{"compound": "ordered Hf0.25Ti0.75Si0.5Ge0.5", "space_group": "Pm, #6", "system": "under uniaxial strain of -3.6% in the [100] direction", "method": "DFT-PBE", "density of states N(E) averaged over approximately EF ± 0.2 eV [states/eV per atom]": 0.294, "ΔE vs. the undeformed cell [meV atom⁻¹]": 16.38, "uniaxial tensile stress (negative in compression) [GPa]": -8.966}
{"compound": "Co5Ag6Cu", "space_group": "P3m1", "method": "DFT-PBEsol", "remark": "doubtful: it includes the strain energy of another functional's geometry", "formation energy from the elements [eV atom⁻¹]": 0.3}
{"compound": "In2SeS", "space_group": "P-6m2", "system": "-1% uniaxial strain along [11-20]", "method": "PBE+D3(BJ)", "remark": "doubtful: the differences between the cells may be largely numerical noise or rounding", "orientationally averaged effective hole mass (harmonic average) [m0]": 0.193}
{"compound": "2H-copper indium oxide", "space_group": "P6_3/mmc, #194", "method": "PW91", "calculated lowest direct bandgap [eV]": 0.493}